Simulation summary

At the HSE06 (partly with r²SCAN force constants) + T-matrix and Boltzmann transport level, Cl in an interstitial position (Cl_i) in 4H-carborundum (space group No. 186) (4H host, 1×10²⁰ defects per cm³ in charge state +1, scattering by free electrons and holes omitted) (remark: the same calculation in r2SCAN missed its lab check on dopants that give free carriers; the defect's scattering is probably a little low) shows a κL (⊥ c, 300 K) of 231 W/m-K and a lattice thermal conductivity along the c axis at 300 K of 201 W/m-K.
At the PBEsol (partly with r²SCAN force constants) + T-matrix and Boltzmann transport level, C substituting for N (CN) in β-trisilicon tetranitride (C at the 2c N site on the threefold axis, relaxed off-centre, charge +1, free-carrier scattering excluded, isotropic average) (remark: the same calculation in r2SCAN missed its lab check on dopants that give free carriers; the defect's scattering is probably a little low; this method makes the pure crystal's conductivity far too high) shows a lattice thermal conductivity at 300 K for a defect concentration of 1 × 10¹⁷ cm⁻³ of 163 W/m-K, a kL (300 K, defect conc. 1e18 cm⁻³) of 162 W/m-K, a phonon thermal conductivity at 300 K and a defect density of 1 × 10¹⁹ cm⁻³ of 153 W/m-K, a κ_latt(300 K) at a defect concentration of 1×10²⁰ cm⁻³ of 112 W/m-K and a lattice thermal conductivity at 300 K for a defect concentration of 1 × 10²¹ cm⁻³ of 53.7 W/m-K.
According to HSE06 (partly with r²SCAN force constants) + T-matrix and Boltzmann transport, N substituting for O (NO) in bixbyite indium sesquioxide (space group No. 206) (charge state -1, free-carrier scattering neglected, defect concentration 1 × 10²⁰ cm⁻³) (remark: the same calculation in r2SCAN missed its lab check on dopants that give free carriers; the defect's scattering is probably a little low) has a κph at 300 K for a 20 nm phonon-boundary scattering length of 3.74 W/m-K, a κph at 300 K for a 100 nm phonon-boundary scattering length of 6.16 W/m-K and a κph at 300 K for a 1000 nm phonon-boundary scattering length of 10.2 W/m-K.
According to HSE06 (partly with r²SCAN force constants) + T-matrix and Boltzmann transport, Au substituting for Hf (AuHf) in m-hafnium dioxide (charge state -3, off-site Au (interstitial–vacancy-like), free-carrier scattering neglected, defect concentration 1×10²⁰ cm⁻³, directionally averaged) (remark: the same calculation in r2SCAN missed its lab check on dopants that give free carriers; the defect's scattering is probably a little low; the host's anharmonic force constants fit less well than usual) has a κph at 300 K for a 20 nm phonon-boundary scattering length of 4.06 W/m-K, a κph at 300 K for a 100 nm phonon-boundary scattering length of 5.46 W/m-K and a κph at 300 K for a 1000 nm phonon-boundary scattering length of 7.20 W/m-K.
According to PBEsol (partly with r²SCAN force constants) + T-matrix and Boltzmann transport, As substituting for Zn (AsZn) in sphalerite zinc telluride (charge state +1, free-carrier scattering neglected, defect concentration 1 × 10²⁰ cm⁻³) (remark: the same calculation in r2SCAN missed its lab check on dopants that give free carriers; the defect's scattering is probably a little low; from a small supercell, whose images affect the defect strongly) has a lattice thermal conductivity at 300 K with defect scattering from force-constant changes only of 9.12 W/m-K.
At the r²SCAN + T-matrix and Boltzmann transport level, interstitial Co in diamond cubic Si (space group Fd-3m) (charge +1, 2 unpaired electrons, no free-carrier scattering, 1e20 defects/cm³) (remark: this method missed its lab check on dopants that give free carriers; leaves out scattering by the defect's spin or reorientation) shows a κph at 300 K for a 20 nm phonon-boundary scattering length of 14.1 W/m-K, a κph at 300 K for a 100 nm phonon-boundary scattering length of 28.2 W/m-K and a κph at 300 K for a 1000 nm phonon-boundary scattering length of 46.4 W/m-K.
At the HSE06 (partly with r²SCAN force constants) + T-matrix and Boltzmann transport level, Ba on Ga's site in β-Ga2O3 (space group C2/m) (tetrahedral Ga site, charge -1, no free-carrier scattering, 1e20 defects/cm³, averaged over directions) (remark: the same calculation in r2SCAN missed its lab check on dopants that give free carriers) shows a LTC at 300 K with the defect modelled solely by its mass difference ΔM of 15.1 W/m-K.
According to HSE06 (partly with r²SCAN force constants) + T-matrix and Boltzmann transport, vanadium substituting for Al in sapphire (aluminium oxide) (charge state +2, free-carrier scattering neglected, defect concentration 1 × 10²⁰ cm⁻³) (remark: the same calculation in r2SCAN missed its lab check on dopants that give free carriers; the defect's scattering is probably a little low) has a κL (⊥ c, 300 K) of 30.2 W/m-K and a lattice thermal conductivity along the c axis at 300 K of 31.7 W/m-K.